TASK predicts that Ir substituting for Si in Bi2Si3O9 (space group P63/m) (1 in 6) has a total spin magnetic moment of the cell of 0.996 μ_B and a maximum spin magnetic moment on a single atom of 0.626 μ_B.
r²SCAN gives the (101) face of Rb2VCl4Br2 (space group I4/mmm, tetragonal) (thickness t = 11.5 Å) an EA of 5.53 eV.
Measurements on Na4MgSi2Se6 (C2) find a band gap of 2.85 eV (monoclinic). HSE predicts that Na4MgSi2Se6 (space group C2, monoclinic) has a computed largest spacing between adjacent energy levels near the Fermi level of 3.774 eV and a computed HOMO-LUMO energy gap ΔEHL of 3.774 eV.
SevenNet-l3i5 (machine-learned potential) gives a bromine-for-selenium substitution (BrSe) (next to 6 Pb) in PbSnSe2 (space group R-3m, rhombohedral) (site fraction 1/16) a substitution energy of -0.14 eV.